First-principles data

Q: What does SG4 give for KNa₂GaH₆ in Fm3̄m (remark: doubtful: the cell and its end members may not have kept one structure)?
A: The energy of mixing from K3GaH6 and Na3GaH6 in the Fm-3m structure is 111.3 meV/atom.

Q: What does DFT-r2SCAN give for the UCu₂Ge₂(100) surface in I4/mmm (6.0 Å film)?
A: The density of states within about 0.2 eV of the Fermi level is 0.559 states/eV per atom, the spin polarisation near the Fermi level is 34.09 % and the largest spin moment on one atom is 2.831 μB.

Q: What does WC give for Os₄Ga in I4/m?
A: The density of states within about 0.4 eV of the Fermi level is 0.956 states/eV per atom.

Q: What does DFT-PBEsol give for a neutral N interstitial in Y₆Sb₅Se in C2/m (36-atom cell, from the pure elements)?
A: The formation energy is 0.32 eV.

Q: What does HSEsol give for the (100) surface of MgTe in P42/mnm (7.8 Å film)?
A: The electron affinity is 2.96 eV.

Q: What does DFT-HSE06 give for an Al atom occupying a Si lattice site (3-fold site) in Hf₃Ni₂Si₄ in C2/m (1 in 12)?
A: The substitution energy is 0.55 eV.

Task: estimate the DFT-HSE06 result for a neutral S vacancy in Zn4SSeTe2 in Pmm2 (32-atom cell).
Answer: mean outward shift of the defect site's first shell of neighbours 0.005 Å and largest shift of a host atom 0.728 Å

Q: What does MACE-MPA-0 (machine-learned potential) give for a H atom occupying an O lattice site in La₃SnO₂ in I4/mmm (1 in 10)?
A: The substitution energy is 5.18 eV.

Q: What does DFT-r2SCAN give for ScInN2 in Pmc21?
A: The formation energy is -1.00 eV/atom.

Task: estimate the DFT-HSE06 result for a neutral Cu-on-Al antisite (site 1 of 4) in Co3Cu3Al8 in P-1 (28-atom cell).
Answer: density of states within about 0.4 eV of the Fermi level 0.283 states/eV per atom

Q: What does PBEsol+DMFT give for the (110) surface of TaW2Mo in Fm-3m (4.5 Å film)?
A: The largest lasting moment of a d shell in the paramagnet is 0.000 μB, the largest instantaneous moment of a d shell is 1.747 μB and the mass enhancement of the quasiparticles is 1.020.

Task: estimate the PBEsol+DMFT result for a (110) thin film of Zr₃Ti₂Zn (about 9 Å thick).
Answer: largest lasting moment of a d shell in the paramagnet 0.322 μB, largest instantaneous moment of a d shell 1.699 μB and mass enhancement of the quasiparticles 1.123

Task: estimate the optB86b-vdW result for a neutral Te vacancy (site 2 of 5) in W3MoSe3Te5 in Cm (24-atom cell, from the pure elements) (remark: doubtful: it includes the strain energy of another functional's geometry).
Answer: formation energy 2.68 eV

Q: What does DFT-r2SCAN give for a Co atom occupying a Ga lattice site (4-fold site) in Ga₄VO₈ in C2/m (1 in 8)?
A: The net spin moment of the cell is 4 μB and the largest spin moment on one atom is 2.533 μB.

Q: What does DFT-PBEsol give for Fe substituting for Co in YCo2SiP in I4mm (1 in 10)?
A: The lattice constant a is 3.790 Å, the lattice constant c is 9.531 Å, the mean distance from the doped site to its 4 nearest neighbours is 2.219 Å and the change in volume per atom is 0.009 %.

Q: What does DFT-PBEsol give for SrPdCuGe₂ in I4̄m2?
A: The lowest optical phonon at the zone centre (negative if imaginary) is 41.39 cm⁻¹.

Q: What does BEEF-vdW give for the YZrZn₂(110) surface in Fm3̄m (9.6 Å film) (remark: doubtful: it includes the strain energy of another functional's geometry)?
A: The surface energy is 1.31 J/m2.

Task: estimate the DFT-PBEsol result for a neutral Sc-on-Ga antisite in Sc₄AgZnGa₂ in R3̄m (32-atom cell, from the pure elements).
Answer: formation energy 2.50 eV

Q: What does mBEEF give for a Sb atom occupying a Cu lattice site in infinite-layer SrCuO₂ in P4/mmm (25% Sb) (remark: doubtful: the average over energy may be far from the value at the Fermi level itself, and can even change the other way)?
A: The density of states within about 0.4 eV of the Fermi level is 0.166 states/eV per atom.

Q: What does DFT (LDA) give for RbScS₂ in R3̄m?
A: The computed smallest direct gap is 2.365 eV.

Q: What does TASK give for the SnO₂(100) surface in Pnma (9.2 Å film)?
A: The electron affinity is 5.60 eV.
As measured, SnO2 (P42/mnm) has an electron affinity of 4.8 eV.

Q: What does DFT-PBEsol give for Pd substituting for Rh (next to 1 Au and 6 La) in La6Rh2CoAu in R3 (1 in 8)?
A: The substitution energy is 0.05 eV.

Q: What does DFT-r2SCAN give for the BaBi₂O₆(101̄1) surface in P3̄1m (7.4 Å film)?
A: The ionization potential is 6.72 eV.

Q: What does DFT-PBEsol give for the Ni₇Cu₂(101̄0) surface in P6̄2m (5.9 Å film)?
A: The mean distance to the nearest neighbour is 2.360 Å, the distance between the film's outermost nuclei is 4.038 Å and the shortest distance between two atoms is 2.315 Å.

Q: What does PET-OMAD-S (machine-learned potential) give for a Pb atom occupying a Ti lattice site in Ni3Sn-type Ti₃In (1 in 18)?
A: The substitution energy is 0.73 eV.

Task: estimate the SCAN result for a neutral Mg-on-Al antisite in Mg2TaAlB8 in P6/mmm (48-atom cell, from the pure elements) (remark: doubtful: it includes the strain energy of another functional's geometry).
Answer: formation energy -0.05 eV

Q: What does PET-OMat-S (machine-learned potential) give for an Ag atom occupying a Ga lattice site in Pt₅GaP in P4/mmm (1 in 4)?
A: The substitution energy is 1.67 eV.

Task: estimate the OFR2 result for the Sn₂HgBi₂(001) surface in P1̄ (17.2 Å film).
Answer: work function 4.03 eV

Q: What does DFT-HSE06 give for ScAl₂Si₂ in P3̄m1 (remark: doubtful: it includes the strain energy of another functional's geometry)?
A: The formation energy is -0.33 eV/atom.

Task: estimate the BLYP result for a Hf atom occupying a Ta lattice site in TaP in I4₁md (1 in 18).
Answer: computed gap between filled and empty levels 0.000 eV

Task: estimate the DFT-HSE06 result for a neutral Rh-on-As antisite (5-fold site) in Ca₂TiRh₄As₃ in P4̄m2 (30-atom cell, from the pure elements) (remark: doubtful: it includes the strain energy of another functional's geometry).
Answer: formation energy 2.58 eV

Q: What does DFT-PBEsol give for the VNbCSn(112̄0) surface in P6̄m2 (7.9 Å film)?
A: The density of states within about 0.2 eV of the Fermi level is 0.796 states/eV per atom.